{"compound": "BHF₂* dissociation to BF₂* + H* at the (111) surface of molybdenum", "method": "optB88-vdW//rev-vdW-DF2", "remark": "the same calculation in rev-vdW-DF2 missed its lab check; no saddle was found on the path", "top of the proposed energy profile, referenced to the adsorbed reactant [eV]": 0.18, "E_max(proposed path) − E(gas-phase reactant) [eV]": -1.01}